DFT results

[DFT-r2SCAN] RuO3 (P6322): mean density of states in a window of roughly ±0.4 eV centred on EF = 0.434 states/eV per atom
[HSE12] Hf2GeSb (R3m): mean density of states in a window of roughly ±0.4 eV centred on EF = 0.375 states/eV per atom
[HISS] C15 UIr2, point defect Zr_U, 1 out of 8: mean density of states in a window of roughly ±0.4 eV centred on EF = 0.690 states/eV per atom, DOS spin polarization near EF = 17.97 %, maximum atom-resolved spin moment = 2.349 Bohr magnetons
[DFT-HSE06] FeCo3Al2 (P4/mmm), neutral point defect V_Fe, 24-atom supercell: mean density of states in a window of roughly ±0.4 eV centred on EF = 0.291 states/eV per atom, DOS spin polarization near EF = -27.46 %, net spin magnetisation per cell = 18.97 Bohr magnetons, maximum atom-resolved spin moment = 3.213 Bohr magnetons
[optB88-vdW] AuNi5Te8 (I-4m2), neutral point defect V_Te (next to 1 Au and 3 Ni), 28-atom supercell: mean density of states in a window of roughly ±0.4 eV centred on EF = 0.621 states/eV per atom
[DFT (LDA)] Ag2ZnAsS4 (I-4), point defect Ge_As, 1 out of 4 (remark: doubtful: the cells may differ in a second way, such as a distortion that only some of them made, so their differences needn't come from the stated change): mean density of states in a window of roughly ±0.4 eV centred on EF = 0.185 states/eV per atom
[DFT-PBEsol] D022 NbPd3 (I4/mmm), point defect Hf_Nb, 1 out of 9: mean density of states in a window of roughly ±0.4 eV centred on EF = 0.474 states/eV per atom
[DFT-r2SCAN] Zr3VTe8 (R-3m): mean density of states in a window of roughly ±0.4 eV centred on EF = 0.386 states/eV per atom
[vdW-DF-C09] NbWV2S8 (P3m1): mean density of states in a window of roughly ±0.4 eV centred on EF = 0.451 states/eV per atom, DOS spin polarization near EF = -14.85 %, maximum atom-resolved spin moment = 0.774 Bohr magnetons
[HISS] W4Ag (I4/m), point defect Mg_Ag, 1 out of 5: mean density of states in a window of roughly ±0.4 eV centred on EF = 0.530 states/eV per atom
[DFT-HSE06] CaCu3O4 (Pm-3n): mean density of states in a window of roughly ±0.4 eV centred on EF = 0.311 states/eV per atom
[DFT-PBEsol] YAu2GaAl (P4/nmm), neutral point defect V_Au (4-fold site), 30-atom supercell: mean density of states in a window of roughly ±0.4 eV centred on EF = 0.486 states/eV per atom
[DFT (LDA)] Ti8C3P2N3 (P-3m1), point defect S_P, 25% S doping: mean density of states in a window of roughly ±0.4 eV centred on EF = 0.333 states/eV per atom
[DFT-PBEsol] CrB-type scandium monosilicide, point defect Bi_Sc, 25% Bi doping: mean density of states in a window of roughly ±0.4 eV centred on EF = 0.511 states/eV per atom
[DFT-PBEsol] Zr2BTe (P63/mmc), neutral point defect V_Zr, 32-atom supercell: mean density of states in a window of roughly ±0.4 eV centred on EF = 0.491 states/eV per atom
[DFT-HSE06] MgY4Rh5 (P4/mmm): mean density of states in a window of roughly ±0.4 eV centred on EF = 0.290 states/eV per atom
[r2SCAN+rVV10] hexagonal close-packed nickel, point defect Pt_Ni, 1 out of 36: mean density of states in a window of roughly ±0.4 eV centred on EF = 1.395 states/eV per atom, DOS spin polarization near EF = -78.15 %, net spin magnetisation per cell = 24.33 Bohr magnetons, maximum atom-resolved spin moment = 0.773 Bohr magnetons
[vdW-DF3-opt1] Sr2IrGe (R3m): mean density of states in a window of roughly ±0.4 eV centred on EF = 0.820 states/eV per atom
[DFT-PBEsol] MgTaIr2 (P4/mmm), neutral Mg-on-Ir antisite, 32-atom cell: mean density of states in a window of roughly ±0.4 eV centred on EF = 0.572 states/eV per atom
[DFT-PBEsol] Mg4Ir2GeSi (P-6m2), point defect Al_Ge, 1 out of 4: mean density of states in a window of roughly ±0.4 eV centred on EF = 0.323 states/eV per atom
[vdW-DF3-opt2] Cu2C3S3 (P-1) (remark: doubtful: the average over energy may be far from the value at the Fermi level itself, and can even change the other way): mean density of states in a window of roughly ±0.4 eV centred on EF = 0.216 states/eV per atom
[MS-PBEl] niobium monoselenide (NbSe) (P-6m2): mean density of states in a window of roughly ±0.4 eV centred on EF = 0.659 states/eV per atom
[DFT-HSE06] SrZn3Sb3 (R-3), neutral point defect Zn_i, 28-atom supercell: mean density of states in a window of roughly ±0.4 eV centred on EF = 0.200 states/eV per atom
[DFT-HSE06] W2Sn2Te5S3 (P1): mean density of states in a window of roughly ±0.4 eV centred on EF = 0.335 states/eV per atom